DFT results

crystal & space group & case & method & remark & result & experiment \\
\hline
BaSrTi2O6 & I4mm & - & PBEsol & - & average ε$_∞$ 6.249; directionally averaged long-wavelength refractive index 2.500 & Ba0.5Sr0.5TiO3 (alloy, Pm-3m): electronic permittivity = 5.37 (298 K, square of refractive index, film deposited at 0% OMR, refractive index squared), refractive index = 2.37 (film, at 600 nm, 298 K) \\
Pt$_6$ZnSn & P4/mmm, tetragonal & Ga$_{\mathrm{Zn}}$ defect, on 1 of 4 sublattice sites & PBE & - & energy of substitution -0.4 eV & - \\
cotunnite (plumbous chloride) & Pnma, orthorhombic & (010) surface plane, slab thickness = 6.7 Å & PBEsol & - & specific surface energy 0.2 J/m2 & - \\
2H-aluminium nitride(10-10) surface & - & slab thickness = 8.1 Å & PBE & - & E$_{vac}$ − E$_{CBM}$ 3.1 eV & AlN (P63mc): electron affinity = 1.9 eV \\
Be$_2$Mn & P6$_3$/mmc, hexagonal & Va$_{\mathrm{Be}}^{0}$ defect (site 1 of 2), supercell size: 36 atoms, chemical potential limit: Be-rich & vdW-DF-cx & doubtful: it includes the strain energy of another functional's geometry & formation enthalpy 2.3 eV & - \\
ζ′-Au$_5$Sn & - & Ga$_{\mathrm{Sn}}$ defect, on 1 of 4 sublattice sites & PBEsol & doubtful & density of electronic states g(E) within roughly 0.4 eV on either side of the Fermi level 0.290 states/eV per atom & - \\
KGdO$_2$(11-20) surface & R-3m, rhombohedral & slab thickness = 7.0 Å & PBEsol & - & valence band maximum below the vacuum level 3.3 eV & - \\
Pt2SSe3 & Cm & sheet, 2 layers & r2SCAN+D3(BJ) & doubtful & valence band maximum below the vacuum level 5.7 eV & - \\